With SevenNet-l3i5 (machine-learned potential), we obtain for ZnCd₂S₂Te (I4̄m2, #119) an incompressibility of 50 GPa.
With r2SCAN meta-GGA, we obtain for K₂SeS (P6₃mc, #186) (under biaxial strain of +4.5% in the (0001) plane) an a-axis length of 5.393 Å, a lattice constant c of 10.74 Å, a volumetric mass density of 2.324 g cm⁻³, an average nearest-neighbor distance of 2.830 Å, a distance from sulfur to the closest atom in its first coordination shell of 2.291 Å and a distance from S to its farthest first-shell neighbor of 2.291 Å.
Calculations on CaZnAsF (P4/nmm) with r2SCAN meta-GGA (remark: doubtful) yield a reciprocal of the direction-averaged inverse hole effective mass of 0.393 m_0.
Calculations on Al3Ni2 (Immm) with DFT (PBEsol) (remark: without LO-TO splitting) yield a highest Γ-point phonon frequency of 367 cm⁻¹.